Simulation summary

[revPBE] GaBSb2 (space group R3m), neutral Sb vacancy (next to 3 B and 1 Ga), 28-atom cell, from the pure elements (remark: doubtful: it includes the strain energy of another functional's geometry): ΔEf = 0.0 eV